DFT results

r2SCAN predicts that TlGe₃TaO₉ [P6̄c2] has a NLO coefficient d_powder of 0.21 pm/V, a max. d_SHG (all polarizations parallel) of 0.31 pm/V and a Miller's ratio of 0.016 pm/V.
r2SCAN predicts that Sr₂GaAlS₅ [Cmc2₁] has a NLO coefficient d_powder of 3.85 pm/V, a max. d_SHG (all polarizations parallel) of 6.84 pm/V and a Miller's ratio of 0.054 pm/V.
r2SCAN predicts that Na₅WO₄N [Cmc2₁] has a NLO coefficient d_powder of 1.03 pm/V, a max. d_SHG (all polarizations parallel) of 1.65 pm/V and a Miller's ratio of 0.129 pm/V.
r2SCAN predicts that Mg3ZnS4 [P-43m] has a NLO coefficient d_powder of 1.97 pm/V, a max. d_SHG (all polarizations parallel) of 2.69 pm/V, an optical index n of 2.032 and a Miller's ratio of 0.064 pm/V.
r2SCAN predicts that Sr₃Sc₄O₉ [R3] has a NLO coefficient d_powder of 0.70 pm/V, a max. d_SHG (all polarizations parallel) of 0.98 pm/V and a Miller's ratio of 0.026 pm/V.
r2SCAN predicts that Mg₃Te₂Se [Cc] has a NLO coefficient d_powder of 6.30 pm/V, a max. d_SHG (all polarizations parallel) of 8.80 pm/V and a Miller's ratio of 0.116 pm/V.
r2SCAN predicts that LaBiO3 [R3c] has a NLO coefficient d_powder of 6.21 pm/V, a max. d_SHG (all polarizations parallel) of 8.20 pm/V and a Miller's ratio of 0.091 pm/V.
r2SCAN predicts that KVO₂(SO₄) [P2₁2₁2₁] has a NLO coefficient d_powder of 0.68 pm/V, a max. d_SHG (all polarizations parallel) of 0.92 pm/V and a Miller's ratio of 0.068 pm/V.